crystal  space group  case  method  remark  result
tetragonal tungsten disilicide (WSi₂)  I4/mmm, No. 139  C11b, uniaxial strain ⊥ (100), transverse lattice vectors fixed  r²SCAN  not checked against measurements; in r2SCAN an instability sets in before the peak  theoretical strength in uniaxial strain, taken at the first true-stress peak 46.8 GPa; critical engineering strain εc at peak tensile stress 21 %; ideal-strength-to-longitudinal-modulus ratio (σ_ideal/M) 0.102
gaseous NiMe⁺  -  triplet, cation of: methylnickel  r²SCAN-D4//ωB97X-D3(BJ)  the singlet is spin-contaminated, so the true gap is probably about twice this  triplet-to-singlet electronic energy change 0.51 eV
amorphous HfO₂ on an amorphous InGaZnO₄ substrate  -  mean line of the regular Ga atoms inside the amorphous InGaZnO4 in a stack  r²SCAN ΔSCF on HSE06 geometries  one small model of the interface  solid-minus-gas difference in gallium 2p binding energy, taken from the top of the valence band of amorphous InGaZnO₄ for the solid and from the vacuum level for GaCl₃ gas -10.42 eV
S at the coincidence interface of Cu(111) with N-terminated wurtzite AlN(000-1)  -  one solute atom per 0.72 nm², matched at 13:9 surface cells, rotated by 13.9°, AlN strained by -2.2% and -2.2%  r²SCAN  not checked against measurements; an idealized interface, with no sites tried inside the AlN  minimum segregation energy over all sites, relative to a substitutional site in bulk Cu (negative if bound) -0.89 eV